First-principles data

thermal ALD of PtSi on Si-terminated PtSi(011) (axes b < a < c) from Pt(CH3)2(CO)2, then SiH4, doses: 10 Pa for 2 s then 100 Pa for 10 s, with 5 s purges by a mean-field microkinetic model on r²SCAN+rVV10//rev-vdW-DF2 (worse than guessing on published processes) (remark: this model missed its lab check; growth from the precursor alone may be false; the model has no sink for the precursor's carbon, so any that stays limits growth; saturation is unsure, as dense layers rebuild the surface; no growth of PtSi, with solid SiC favoured; that may be false, as this functional puts deposition too far uphill) → net growth per cycle (GPC) of Pt at 200 °C 0.00 atoms/nm², net growth per cycle (GPC) of Si at 200 °C 0.00 atoms/nm²